DFT results

Task: estimate the r²SCAN+rVV10 result for a slab model of the orthorhombic Pca21 ZrO2 (110) surface (free-standing, 8 cation layers) (polar axis c, with 1 HCl taken up on each face per 37 Å² cell) (remark: not checked against measurements).
Answer: mean bond length in cation plane 1 from each surface, averaged over both sides 2.144 Å, mean bond length in cation plane 2 from each surface, averaged over both sides 2.141 Å, mean bond length in cation plane 3 from each surface, averaged over both sides 2.143 Å and mean bond length in cation plane 4 from each surface, averaged over both sides 2.146 Å

Q: What does r²SCAN+rVV10 give for a slab model of the orthorhombic Pca21 Hf0.5Zr0.5O2 (001) surface (free-standing, 8 cation layers) (polar axis c, Hf and Zr in alternate planes, with 2 × (O replaced by 2 F) on each face per 26 Å² cell, faces named by its polarization as cut) (remark: not checked against measurements; the film left that phase as it relaxed, and what it became depends on the search)?
A: The mean nearest-neighbor cation–anion distance in cation layer 1 from the polarization's positive face is 2.086 Å, the mean nearest-neighbor cation–anion distance in cation layer 2 from the polarization's positive face is 2.121 Å, the mean nearest-neighbor cation–anion distance in cation layer 3 from the polarization's positive face is 2.118 Å, the mean nearest-neighbor cation–anion distance in cation layer 4 from the polarization's positive face is 2.118 Å, the mean nearest-neighbor cation–anion distance in cation layer 5 from the polarization's positive face is 2.118 Å and the mean nearest-neighbor cation–anion distance in cation layer 6 from the polarization's positive face is 2.118 Å.

Task: estimate the r²SCAN+rVV10 result for a freestanding (110)-oriented monoclinic HfO2 (P21/c) thin film with a thickness of 8 cation layers (with 3 × (O replaced by 2 F) on each face per 38 Å² cell) (remark: not checked against measurements).
Answer: mean bond length in cation plane 1 from each surface, averaged over both sides 2.048 Å, mean bond length in cation plane 2 from each surface, averaged over both sides 2.127 Å, mean bond length in cation plane 3 from each surface, averaged over both sides 2.121 Å and mean bond length in cation plane 4 from each surface, averaged over both sides 2.125 Å